{"formula": "PbIn", "sg": "No. 166", "xc": "isotropic Eliashberg theory in PBEsol, with spin-orbit coupling", "superconducting transition temperature from isotropic Eliashberg theory including spin-orbit coupling [K]": 5.3}
{"formula": "SrPtSb-type PtBaAs", "xc": "isotropic Eliashberg theory in PBEsol, with spin-orbit coupling", "superconducting transition temperature from isotropic Eliashberg theory including spin-orbit coupling [K]": 5.4}
{"formula": "PbTh2", "sg": "No. 140", "xc": "isotropic Eliashberg theory in PBEsol, with spin-orbit coupling", "superconducting transition temperature from isotropic Eliashberg theory including spin-orbit coupling [K]": 0.0}
{"formula": "Ga2IrLi", "sg": "No. 225", "xc": "isotropic Eliashberg theory in PBEsol, with spin-orbit coupling", "superconducting transition temperature from isotropic Eliashberg theory including spin-orbit coupling [K]": 3.8}